According to PBEsol+D3(BJ)+SOC, B4 magnesium selenide (ε_biax = -4.5% in the (10-10) plane) has a frequency of the lowest Γ-point optical mode (negative values denote imaginary frequencies) of 45.82 cm⁻¹.

At the r²SCAN level, CdPRb [P4/nmm] shows a frequency of the lowest Γ-point optical mode (negative values denote imaginary frequencies) of 71.22 cm⁻¹, an orientation-averaged phonon thermal conductivity at 300 K of 2.639 W/m-K, a κ_lat ⊥ c at 300 K of 3.235 W/m-K, a lattice thermal conductivity in the c direction at 300 K of 1.445 W/m-K and an orientation-averaged phonon thermal conductivity at 300 K for isotopically pure material of 2.679 W/m-K.

According to PBEsol, Co3CuNbTa [R3m] (+3% (0001) biaxial strain, out-of-plane dimension fixed) has a frequency of the lowest Γ-point optical mode (negative values denote imaginary frequencies) of -88.71 cm⁻¹.

According to PBEsol, CsF4KO2W [Cm] (ε_biax = -1.5% in the (001) plane) has a frequency of the lowest Γ-point optical mode (negative values denote imaginary frequencies) of 34.49 cm⁻¹, a one-third of the trace of the high-frequency dielectric tensor of 2.595 and a long-wavelength index of refraction (isotropic average) of 1.611.

According to r2SCAN+D3(BJ), Be6OS5 [P31m] (ε_biax = -0.8% in the (0001) plane) has a frequency of the lowest Γ-point optical mode (negative values denote imaginary frequencies) of 182.1 cm⁻¹, a one-third of the trace of the high-frequency dielectric tensor of 4.925, a long-wavelength index of refraction (isotropic average) of 2.219 and a birefringence (n_e − n_o) of 0.021.

At the HSE06 level, Co2Sn2Sr [I4/mmm] shows a frequency of the lowest Γ-point optical mode (negative values denote imaginary frequencies) of 104.5 cm⁻¹.

According to r²SCAN, Cu2In2STe3 [C2] has a frequency of the lowest Γ-point optical mode (negative values denote imaginary frequencies) of 55.56 cm⁻¹.

At the PET-OMAD-S (machine-learned potential) level, CaNSb [P21/m] shows a frequency of the lowest Γ-point optical mode (negative values denote imaginary frequencies) of 77.38 cm⁻¹.

According to PBEsol, CaLi2Rb2Se4Zn [C222] (strained +3.38% in shear between [010] and [001]) has a frequency of the lowest Γ-point optical mode (negative values denote imaginary frequencies) of 44.29 cm⁻¹, a one-third of the trace of the high-frequency dielectric tensor of 4.534 and a long-wavelength index of refraction (isotropic average) of 2.129.

According to rVV10, SeSnTe [P-3m1] has a frequency of the lowest Γ-point optical mode (negative values denote imaginary frequencies) of 32.28 cm⁻¹.

According to r²SCAN, B3 zinc oxide (uniaxially strained by +2.4% along [001]) has a frequency of the lowest Γ-point optical mode (negative values denote imaginary frequencies) of 381.3 cm⁻¹.

According to PBEsol, GaAlAs2 [Pmc21] has a frequency of the lowest Γ-point optical mode (negative values denote imaginary frequencies) of 54.86 cm⁻¹, an orientation-averaged phonon thermal conductivity at 300 K of 29.89 W/m-K and an orientation-averaged phonon thermal conductivity at 300 K for isotopically pure material of 30.24 W/m-K. In the lab, Al0.5Ga0.5As (alloy, F-43m) shows a thermal conductivity of 11 W/(m K) (alloy).